Mn6C2O (P-421m) by DFT-HSE06 (remark: doubtful: it includes the strain energy of another functional's geometry) → energy relative to the P42/mnm ordering -46.36 meV atom⁻¹
Ru2VO6 (Cmmm) by HSEsol (remark: doubtful: it includes the strain energy of another functional's geometry) → energy relative to the P42/mnm ordering -15.63 meV atom⁻¹